First-principles data

[r2SCAN meta-GGA] ZrN (Fm-3m), in uniaxial strain normal to (100), lateral lattice held: ρv² of the slowest elastic wave at 6% elongation = 105.5 GPa, ρv² of the slowest elastic wave at 9% elongation = 90.1 GPa